We ran r²SCAN+rVV10 on MgAu(100) grown on BaBr2(100) and found that its shortest interatomic distance across the interface is 2.82 angstrom and its interface dipole Δ is 0.19 eV.